Q: What does r²SCAN give for Lu incorporated on the Sc sublattice in ScNi2Al2 in P4/nmm (1-in-8 replacement)?
A: The substitution energy is -0.2 eV.

Q: What does GGA-PBEsol give for Cd substituting for Al (site 2 of 2) in La9Al3N2 in P-3m1 (1 in 6)?
A: The substitution energy is 0.1 eV.

Task: estimate the r²SCAN result for Sn incorporated on the Sb sublattice (4-fold site) in BaPdAgSb2 in Cmme (1-in-12 replacement).
Answer: substitution energy 0.2 eV

Task: estimate the HSE result for Fe substituting for Ca in scheelite-type CaMoO4 in I41/a (1 in 4).
Answer: substitution energy 4.9 eV

Q: What does r²SCAN give for In substituting for Mg (site 4 of 4) in Mg2SeTe in Cm (1 in 16)?
A: The substitution energy is 2.4 eV.

Task: estimate the r2SCAN+rVV10 result for Fe incorporated on the Au sublattice in A15 V3Au in Pm-3n (1-in-8 replacement).
Answer: substitution energy -0.1 eV

Q: What does r²SCAN give for Zn incorporated on the Sn sublattice (4-fold site) in La2Cu4AlSn3 in C222 (1-in-9 replacement)?
A: The substitution energy is 0.6 eV.

Q: What does HSE give for O incorporated on the N sublattice (site 1 of 4) in Sn3Ge2SiN8 in R3m (1-in-32 replacement) (remark: doubtful: it includes the strain energy of another functional's geometry)?
A: The substitution energy is -1.5 eV.

Task: estimate the rev-vdW-DF2 result for I incorporated on the Te sublattice (site 1 of 5) in Ga7Te10 in R32 (1-in-20 replacement) (remark: doubtful: it includes the strain energy of another functional's geometry).
Answer: substitution energy 0.2 eV

Q: What does r2SCAN+rVV10 give for La incorporated on the Sr sublattice (site 2 of 2) in Sr3Cu4As4 in P-3m1 (1-in-9 replacement)?
A: The substitution energy is -0.9 eV.

Q: What does WC give for Cu substituting for Al (6-fold site) in sillimanite (Al2SiO5) in Pnma (1 in 8) (remark: doubtful: it includes the strain energy of another functional's geometry)?
A: The substitution energy is 7.8 eV.

Task: estimate the mBEEF result for La substituting for Ca in Ca2Rh4InGa3 in C222 (1 in 6) (remark: doubtful: it includes the strain energy of another functional's geometry).
Answer: substitution energy -0.7 eV

Task: estimate the PET-OMAD-S (machine-learned potential) result for Ba incorporated on the La sublattice (12-fold site) in La2Sn5 in P2/m (1-in-8 replacement).
Answer: substitution energy 0.7 eV

Task: estimate the GGA-PBEsol result for K incorporated on the Li sublattice in LiO in P4_2/mnm (1-in-16 replacement).
Answer: substitution energy 1.5 eV

Q: What does GGA-PBEsol give for Ga incorporated on the Si sublattice in ZnSiO3 in Ibam (1-in-12 replacement)?
A: The substitution energy is 5.5 eV.

Task: estimate the GGA-PBEsol result for P incorporated on the N sublattice in Sr2RhPtN in P4/mmm (1-in-6 replacement).
Answer: substitution energy 1.5 eV

Task: estimate the r²SCAN result for P incorporated on the Se sublattice (site 2 of 2) in Y4InSe3 in I4/mmm (1-in-15 replacement).
Answer: substitution energy 0.3 eV

Task: estimate the SevenNet-0 (machine-learned potential) result for W substituting for V in V2Pd9Al in P4/mmm (1 in 8).
Answer: substitution energy 0.7 eV

Q: What does PET-OMAD-S (machine-learned potential) give for Cu substituting for Cd in SrCd2As2 in P-3m1 (1 in 12)?
A: The substitution energy is 0.8 eV.

Q: What does HSE give for P incorporated on the C sublattice (site 1 of 3) in SnSi5C3Ge3 in Pmm2 (1-in-12 replacement) (remark: doubtful: it includes the strain energy of another functional's geometry)?
A: The substitution energy is -0.8 eV.

Task: estimate the rSCAN result for H incorporated on the O sublattice in Zr3O in R-3c (1-in-8 replacement) (remark: doubtful: it includes the strain energy of another functional's geometry).
Answer: substitution energy 5.5 eV

Task: estimate the HSE result for Sn incorporated on the Mg sublattice in Ba3MgO in Pm-3m (1-in-8 replacement) (remark: doubtful: it includes the strain energy of another functional's geometry).
Answer: substitution energy -2.1 eV

Q: What does r2SCAN+D3(BJ) give for S incorporated on the Te sublattice (site 1 of 2) in Y8Bi3SbTe4 in R-3m (1-in-8 replacement)?
A: The substitution energy is -0.8 eV.

Task: estimate the LDA result for As substituting for S in MgAg2TiS4 in I-4 (1 in 16) (remark: doubtful: it includes the strain energy of another functional's geometry).
Answer: substitution energy 2.6 eV

Q: What does LDA give for Ga substituting for Zn (site 2 of 4) in Zn4S3Se in Pmc21 (1 in 16) (remark: doubtful: it includes the strain energy of another functional's geometry)?
A: The substitution energy is 1.4 eV.

Task: estimate the r2SCAN+D3(BJ)-ATM result for Cd incorporated on the Ga sublattice in Mg2Rh5GaB2 in P4/mbm (1-in-4 replacement).
Answer: substitution energy 1.9 eV

Q: What does HSE give for P incorporated on the N sublattice in Ca4Pd2N in I4/mmm (1-in-5 replacement)?
A: The substitution energy is 0.7 eV.

Q: What does LDA give for Ag incorporated on the Sn sublattice (next to 3 Br and 3 I) in Sn3Br2I4 in P-3m1 (1-in-12 replacement) (remark: doubtful: it includes the strain energy of another functional's geometry)?
A: The substitution energy is 1.7 eV.

Q: What does optB88-vdW give for Hg incorporated on the Al sublattice in SrRhAl4Si2 in P4/mmm (1-in-16 replacement) (remark: doubtful: it includes the strain energy of another functional's geometry)?
A: The substitution energy is 1.2 eV.

Q: What does r²SCAN give for Cu substituting for Ir in Mo6IrPt in Pm-3 (1 in 4)?
A: The substitution energy is 0.7 eV.

Q: What does r2SCAN+rVV10 give for Au incorporated on the Mg sublattice in huanzalaite (MgWO4) (1-in-4 replacement)?
A: The substitution energy is 8.2 eV.

Task: estimate the vdW-DF2 result for Sb incorporated on the Zn sublattice in CdHg2ZnTe4 in P-42m (1-in-4 replacement) (remark: doubtful: it includes the strain energy of another functional's geometry).
Answer: substitution energy 1.4 eV